Computed values

PBEsol gives gamma-titanium monohydride (P42/mmc, #131) (remark: without LO-TO splitting) a maximum zone-center phonon frequency (no LO-TO splitting) of 1460 1/cm. PBEsol predicts that CsKMgSe2 (cesium potassium magnesium selenide) (P-4m2, #115) has a B_0 of 25 GPa. PET-MAD-S 1.6 (machine-learned potential) gives Al2AsSb (P3m1, #156) (remark: without LO-TO splitting) a maximum zone-center phonon frequency (no LO-TO splitting) of 351 1/cm. r2SCAN gives CaPd2As2 (calcium palladium arsenide) (I4/mmm, #139) (-4.5% biaxial strain parallel to (001), zero out-of-plane strain) a density of states N(E) averaged over approximately E_F ± 0.2 eV of 0.365 states/eV per atom, a strain energy of 56.78 meV atom⁻¹ and a mean in-plane normal stress in the tension-positive convention of -11.79 GPa. PBE gives intermetallic Hf5Co4Ni (P4/mmm, #123) (biaxial ε_∥ = +3%, (001) plane) a density of states N(E) averaged over approximately E_F ± 0.2 eV of 1.062 states/eV per atom, a spin polarization near the Fermi level of -12.97 % and a largest local spin magnetic moment μ_spin of 0.725 μ_B. PBE predicts that Ti2NbVO8 (Cmm2) (+3.6% uniaxial strain along [010]) has an a of 6.581 Å, a lattice constant b of 6.883 Å, a c of 5.956 Å, a mass density of 4.525 g/cm3, a nearest-neighbor distance averaged over all atoms of 1.919 Å and a minimum first-shell distance around O of 1.868 Å. PBE gives Hg2STe (Pmmn, #59) a density of states N(E) averaged over approximately E_F ± 0.2 eV of 0.435 states/eV per atom. LDA gives V2WMoS8 (vanadium tungsten molybdenum sulfide) (P-6m2, #187) a density of states N(E) averaged over approximately E_F ± 0.4 eV of 0.399 states/eV per atom and a largest local spin magnetic moment μ_spin of 0.001 μ_B.